DFT results

We ran r2SCAN on orthorhombic Al10Ir2La (Cmcm, no. 63) and found that its imaginary dielectric function ε_2 (interband only) at 0.5 eV is 58, its imaginary dielectric function ε_2 (interband only) at 0.75 eV is 46, its imaginary dielectric function ε_2 (interband only) at 1 eV is 40, its imaginary dielectric function ε_2 (interband only) at 1.25 eV is 36, its imaginary dielectric function ε_2 (interband only) at 1.5 eV is 34 and its imaginary dielectric function ε_2 (interband only) at 2 eV is 33.